First-principles data

- Ba$_{3}$CaZr$_{4}$O$_{12}$ (P$\bar{4}$2m): PBEsol (remark: doubtful) hole effective mass (harmonic mean over directions) 3.678 mₑ
- SnSiO$_{4}$ (Pc): LAK (remark: doubtful) hole effective mass (harmonic mean over directions) 5.123 mₑ
- GeSb$_{2}$Se$_{2}$Te$_{2}$ (R3m): rev-vdW-DF2 hole effective mass (harmonic mean over directions) 0.224 mₑ
- InGaSSe (R3m), sheet, 2 layers: PBE+D3(BJ) hole effective mass (harmonic mean over directions) 2.619 mₑ
- InAl$_{2}$PAs$_{2}$ (I$\bar{4}$m2): LDA hole effective mass (harmonic mean over directions) 0.190 mₑ
- Al$_{3}$As$_{2}$P (Cmc2$_{1}$): r2SCAN+D3(BJ)-ATM hole effective mass (harmonic mean over directions) 0.379 mₑ, G$_{H}$ 45.93 GPa, VRH Young's modulus 116.2 GPa, ω$_{max}$(Γ) of the simulation cell 430.6 1/cm, ΔE$_{mix}$ vs. P63mc AlP and P63mc AlAs 1.992 meV per atom
- GaS (P6$_{3}$mc): RPBE+D3 hole effective mass (harmonic mean over directions) 0.474 mₑ
- InAlSSe (Pm): PBE+D3(BJ) hole effective mass (harmonic mean over directions) 0.360 mₑ
- ZnCdAl$_{4}$O$_{8}$ (F$\bar{4}$3m): LDA hole effective mass (harmonic mean over directions) 0.875 mₑ, G$_{H}$ 81.78 GPa, VRH Young's modulus 215.8 GPa, ω$_{max}$(Γ) of the simulation cell 847.2 1/cm, ΔE$_{mix}$ vs. Fd$\bar{3}$m ZnAl$_{2}$O$_{4}$ and Fd$\bar{3}$m CdAl$_{2}$O$_{4}$ 17.53 meV per atom, ν$_{VRH}$ 0.319
- InGaAlP$_{3}$ (Imm2): r2SCAN hole effective mass (harmonic mean over directions) 0.263 mₑ, G$_{H}$ 45.98 GPa, VRH Young's modulus 116.1 GPa
- Li2GaInO4 (C2221): PBE hole effective mass (harmonic mean over directions) 1.389 mₑ
- Sn$_{3}$Ge$_{3}$N$_{8}$ (P$\bar{6}$): revPBE (remark: doubtful) hole effective mass (harmonic mean over directions) 2.284 mₑ
- LaScNb2O8 (Cm): PBEsol (remark: doubtful) hole effective mass (harmonic mean over directions) 5.491 mₑ
- Cd$_{4}$ZnSe$_{3}$S$_{2}$ (Cm): PW91 hole effective mass (harmonic mean over directions) 0.222 mₑ, ΔE$_{mix}$ vs. Cm Cd$_{4}$ZnS$_{5}$ and Cm Cd$_{4}$ZnSe$_{5}$ 7.669 meV per atom
- Zn$_{4}$CdS$_{4}$Se (Cm): PBEsol hole effective mass (harmonic mean over directions) 0.326 mₑ, ΔE$_{mix}$ vs. Imm2 Cd$_{5}$S$_{4}$Se and Imm2 Zn$_{5}$S$_{4}$Se 7.764 meV per atom
- Al$_{4}$BSb$_{5}$ (Imm2): PBEsol hole effective mass (harmonic mean over directions) 0.143 mₑ, G$_{H}$ 33.01 GPa, VRH Young's modulus 83.53 GPa, ν$_{VRH}$ 0.266, H$_{V}$ (empirical estimate) 4.984 GPa
- Zn$_{3}$GaAlN$_{4}$ (Cc): PBE+D3(BJ) hole effective mass (harmonic mean over directions) 0.913 mₑ
- AsSbI$_{6}$ (R3): PBEsol+D3(BJ) hole effective mass (harmonic mean over directions) 0.933 mₑ
- Tl$_{2}$SrPbI$_{6}$ (C2/m): PBEsol hole effective mass (harmonic mean over directions) 1.286 mₑ, ω$_{max}$(Γ) of the simulation cell 131.7 1/cm, ΔE$_{mix}$ vs. Cmcm TlPbI$_{3}$ and Cmcm TlSrI$_{3}$ 1.292 meV per atom
- Cs$_{4}$GaB$_{3}$Se$_{12}$ (P1): PBE hole effective mass (harmonic mean over directions) 1.609 mₑ, ΔE$_{mix}$ vs. P21/c CsBSe$_{3}$ and P21/c CsGaSe$_{3}$ 5.605 meV per atom
- Bi$_{2}$InSbTe$_{6}$ (Cm), two-dimensional structure, 1-layer-thick film: LDA hole effective mass (harmonic mean over directions) 0.289 mₑ
- Al$_{3}$AsPSb (C222$_{1}$): PBEsol hole effective mass (harmonic mean over directions) 0.243 mₑ, G$_{H}$ 36.38 GPa, VRH Young's modulus 92.83 GPa, ω$_{max}$(Γ) of the simulation cell 401.8 1/cm, ΔE$_{mix}$ vs. I$\bar{4}$m2 Al$_{3}$As$_{2}$Sb and I$\bar{4}$m2 Al$_{3}$P$_{2}$Sb 0.262 meV per atom, ν$_{VRH}$ 0.276
- Sn$_{2}$S$_{3}$Se (C2/m): PBE+D3(BJ) (remark: doubtful) hole effective mass (harmonic mean over directions) 0.426 mₑ
- InGa$_{4}$Al$_{3}$As$_{8}$ (Pm): r2SCAN+D3(BJ) hole effective mass (harmonic mean over directions) 0.177 mₑ